reduced-density amorphous InGaZnO4 (ρ = 5.53 g cm⁻³), In atom (neighbours O at 2.08, 2.09, 2.17, 2.18 and 2.23 Å; nearest metal Ga at 2.96 Å; 4.73 Å from the defect) at an O vacancy holding one H (charge 0; as H on metal; the missing O was bonded to 3 In and 1 Ga; nearest metals In at 1.9 Å, Zn at 2.1 Å, In at 2.3 Å, Ga at 3.0 Å and Ga at 3.5 Å) by HSE06 on r²SCAN geometries (remark: a learned potential made the glass; this form is never the stable one in HSE06) → s-orbital spin population in the atom's PAW sphere 0.004 electrons, α minus β p-electron population in the atom's PAW sphere 0.001 electrons, atomic d spin population ρd within the PAW radius 0.000 electrons
amorphous Ga-Zn oxide (Ga:Zn = 1:1), Zn atom (neighbours O at 1.93, 2.10 and 2.11 Å; H at 1.58 Å; nearest metal Ga at 2.84 Å; 1.58 Å from the defect) at an O vacancy holding one H (charge 0; as H on metal; the missing O was bonded to 1 Ga and 2 Zn; nearest metals Zn at 1.5 Å, Zn at 2.1 Å, Ga at 2.7 Å, Ga at 3.0 Å and Ga at 3.4 Å) by HSE06 on r²SCAN geometries (remark: a learned potential made the glass; this form is never the stable one in HSE06) → s-orbital spin population in the atom's PAW sphere 0.001 electrons, α minus β p-electron population in the atom's PAW sphere 0.001 electrons, atomic d spin population ρd within the PAW radius 0.000 electrons
amorphous In-Ga-Zn oxide (In:Ga:Zn = 1:3:2), H atom (neighbours Zn at 1.65 Å (which has 3 O), Zn at 1.82 Å (4 O), In at 2.43 Å (5 O); nearest O at 2.50 and 2.65 Å) at an O vacancy holding one H (charge 0; as H on metal; the missing O was bonded to 1 In, 1 Ga and 1 Zn; nearest metals Zn at 1.8 Å, Ga at 1.8 Å, In at 2.5 Å, Ga at 3.1 Å and Zn at 3.2 Å) by DFT-r2SCAN (remark: a learned potential made the glass; this form is never the stable one in HSE06) → s-orbital spin population in the atom's PAW sphere 0.029 electrons
amorphous multicomponent oxide with In, Ga and Zn cations in a mole ratio of 1:3:6, Ga atom (neighbours O at 1.81, 1.82 and 1.93 Å; nearest metal Ga at 2.65 Å; 1.89 Å from the defect) with the most spin in its sphere at an O vacancy holding one H (charge 0; as H on metal; the missing O was bonded to 1 In, 2 Ga and 1 Zn; nearest metals Ga at 1.7 Å, Ga at 1.9 Å, Zn at 1.9 Å, In at 2.6 Å and Ga at 3.2 Å) by DFT-r2SCAN (remark: a learned potential made the glass; this form is never the stable one in HSE06) → s-orbital spin population in the atom's PAW sphere 0.054 electrons, α minus β p-electron population in the atom's PAW sphere 0.084 electrons, atomic d spin population ρd within the PAW radius 0.014 electrons
amorphous multicomponent oxide with In, Ga and Zn cations in a mole ratio of 2:3:1, In atom (neighbours O at 2.10, 2.14, 2.14, 2.19, 2.24 and 2.47 Å; nearest metal Zn at 3.01 Å; 4.21 Å from the defect) at an O vacancy (charge +1; the missing O was bonded to 1 In, 1 Ga and 1 Zn; nearest metals In at 1.9 Å, Zn at 2.3 Å, Ga at 2.6 Å, In at 3.0 Å and In at 3.2 Å) by HSE06 on r²SCAN geometries (remark: a learned potential made the glass; this form is never the stable one in HSE06) → s-orbital spin population in the atom's PAW sphere 0.003 electrons, α minus β p-electron population in the atom's PAW sphere 0.000 electrons, atomic d spin population ρd within the PAW radius 0.000 electrons
amorphous Ga-Zn oxide (Ga:Zn = 2:1), Zn atom (neighbours O at 1.89, 1.95, 1.97 and 2.01 Å; nearest metal Zn at 3.01 Å; 4.72 Å from the defect) at an O vacancy holding one H (charge 0; as H on metal; the missing O was bonded to 3 Ga; nearest metals Ga at 1.7 Å, Ga at 1.9 Å, Ga at 2.2 Å, Zn at 3.1 Å and Ga at 3.1 Å) by DFT-r2SCAN (remark: a learned potential made the glass; this form is never the stable one in HSE06) → s-orbital spin population in the atom's PAW sphere 0.003 electrons, α minus β p-electron population in the atom's PAW sphere 0.003 electrons, atomic d spin population ρd within the PAW radius 0.003 electrons
amorphous multicomponent oxide with In, Ga and Zn cations in a mole ratio of 1:2:1, In atom (neighbours O at 2.07, 2.11, 2.21, 2.23 and 2.28 Å; nearest metal Ga at 2.98 Å; 3.61 Å from the defect) at an O vacancy holding one H (charge 0; as H on metal; the missing O was bonded to 1 In and 2 Ga; nearest metals Ga at 1.9 Å, In at 2.6 Å, Ga at 2.7 Å, In at 3.0 Å and In at 3.6 Å) by DFT-r2SCAN (remark: a learned potential made the glass; this form is never the stable one in HSE06) → s-orbital spin population in the atom's PAW sphere 0.001 electrons, α minus β p-electron population in the atom's PAW sphere 0.000 electrons, atomic d spin population ρd within the PAW radius 0.001 electrons
amorphous In-Ga-Zn oxide (In:Ga:Zn = 2:1:1), In atom (neighbours O at 2.08, 2.13, 2.16, 2.19 and 2.19 Å; nearest metal Zn at 3.12 Å; 4.81 Å from the defect) at an O vacancy (charge +1; the missing O was bonded to 1 In and 2 Ga; nearest metals Ga at 1.8 Å, In at 2.0 Å, Ga at 2.2 Å, Zn at 3.4 Å and In at 3.6 Å) by HSE06 on r²SCAN geometries (remark: a learned potential made the glass; this form is never the stable one in HSE06) → s-orbital spin population in the atom's PAW sphere 0.004 electrons, α minus β p-electron population in the atom's PAW sphere 0.002 electrons, atomic d spin population ρd within the PAW radius 0.000 electrons